First-principles data

At the DD-RSH-CAM level, Ge on Se's site in zinc-blende ZnSe [F-43m] shows an emission linewidth at 300 K for hole capture by the -1 charge state of 0.36 eV.
At the DD-RSH-CAM level, Mo in an interstitial position in rhombohedral AlF$_3$ (remark: a lower state may be missing; this method missed its lab check on levels) shows an emission bandwidth at 300 K for electron capture by a center of charge +3 of 0.89 eV.
At the DD-RSH-CAM level, Nb at the In position in Al7 In1 N8 [Cm, monoclinic] (alloy with ordered site occupancies) shows an emission linewidth at 300 K for hole capture by the +1 charge state of 0.62 eV.
At the HSE06 hybrid DFT level, Ag in an interstitial position in beta-Si$_3$N$_4$ [P6$_3$/m, hexagonal] (remark: a lower state may be missing; a charge may not be stable; this method missed its lab check on levels) shows an emission linewidth at 300 K for hole capture by the 0 charge state of 0.63 eV.
According to DD-RSH-CAM, Ni in an interstitial position in 4H-SiC (remark: a lower state may be missing; this method missed its lab check on levels) has an emission bandwidth at 300 K for electron capture by a center of charge +1 of 0.45 eV.
At the DD-RSH-CAM level, Cr in an interstitial position in tetragonal ZrO$_2$ (remark: a lower state may be missing; this method missed its lab check on levels) shows an emission bandwidth at 300 K for electron capture by a center of charge +4 of 0.80 eV.
According to DD-RSH-CAM, Sb at the Y position in Al3 N4 Y1 [Cm, monoclinic] (alloy with ordered site occupancies) (remark: a charge may not be stable) has an emission linewidth at 300 K for hole capture by the +1 charge state of 0.70 eV.
At the HSE06 hybrid DFT level, C at the Y position in cubic Y$_2$O$_3$ [Ia-3, cubic] (Wyckoff position 24d, coordinated by 6 O at an average distance of 2.28 Å) (remark: a charge may not be stable; this method missed its lab check on levels) shows an emission linewidth at 300 K for hole capture by the -2 charge state of 0.93 eV.
At the DD-RSH-CAM level, Cu at the Ga position in alpha-Ga$_2$O$_3$ (remark: this method missed its lab check on levels) shows an emission bandwidth at 300 K for electron capture by a center of charge 0 of 0.77 eV.
According to DD-RSH-CAM, Ta at the Cd position in cadmoselite (CdSe) has an emission linewidth at 300 K for hole capture by the +1 charge state of 0.34 eV.
At the HSE06 hybrid DFT level, Si on P's site in zinc-blende GaP [F-43m] (remark: not checked against measurements) shows an emission bandwidth at 300 K for electron capture by a center of charge 0 of 0.26 eV.
At the HSE06 hybrid DFT level, Ru at the Al position in Y$_3$Al$_5$O$_{12}$ garnet (Wyckoff 16a site, 6-fold coordinated by O, mean neighbour distance 1.92 Å) shows an emission bandwidth at 300 K for electron capture by a center of charge +1 of 0.67 eV.
At the DD-RSH-CAM level, Cu in an interstitial position in cubic SrTiO$_3$ (remark: a lower state may be missing; this method missed its lab check on levels) shows an emission linewidth at 300 K for hole capture by the +1 charge state of 0.82 eV.
According to DD-RSH-CAM, Y at the Be position in alpha-BeO (remark: the carriers may be the host's own; this method missed its lab check on levels) has an emission linewidth at 300 K for hole capture by the 0 charge state of 0.83 eV.
At the DD-RSH-CAM level, Ta at the Ga position in Al7 Ga1 N8 [Cm, monoclinic] (alloy with ordered site occupancies) shows an emission linewidth at 300 K for hole capture by the +1 charge state of 0.65 eV.
According to DD-RSH-CAM, Au at the Al position in w-AlN has an emission linewidth at 300 K for hole capture by the -2 charge state of 0.54 eV.
At the DD-RSH-CAM level, Sn on S's site in 2H-MoS2 [P63/mmc] shows an emission bandwidth at 300 K for electron capture by a center of charge 0 of 0.21 eV.
According to HSE06 hybrid DFT, Ta in an interstitial position in rhombohedral LiNbO$_3$ [R3c, rhombohedral] (remark: a lower state may be missing; an unsure finite-size correction; a charge may not be stable; the guest may have taken a host atom's site; this method missed its lab check on levels) has an emission linewidth at 300 K for hole capture by the +4 charge state of 0.63 eV.
According to DD-RSH-CAM, Ni at the Hf position in monoclinic HfO$_2$ (remark: a charge may not be stable; this method missed its lab check on levels) has an emission bandwidth at 300 K for electron capture by a center of charge -1 of 0.68 eV.
At the DD-RSH-CAM level, Nb at the Ga position in cubic GaAs shows an emission bandwidth at 300 K for electron capture by a center of charge +1 of 0.20 eV.
At the HSE06 hybrid DFT level, Re on Zn's site in wurtzite ZnO [P63mc] shows an emission linewidth at 300 K for hole capture by the +2 charge state of 0.60 eV.
According to DD-RSH-CAM, Mo at the Sc position in C-type Sc$_2$O$_3$ (Wyckoff 8a site, 6-fold coordinated by O, mean neighbour distance 2.12 Å) has an emission linewidth at 300 K for hole capture by the 0 charge state of 0.73 eV.
According to DD-RSH-CAM, C in an interstitial position in zinc-blende GeSi [F-43m, cubic] (remark: a lower state may be missing; this method missed its lab check on levels) has an emission bandwidth at 300 K for electron capture by a center of charge +1 of 0.23 eV.
At the DD-RSH-CAM level, Zn at the Ce position in ceria (CeO$_2$) shows an emission bandwidth at 300 K for electron capture by a center of charge +1 of 0.87 eV.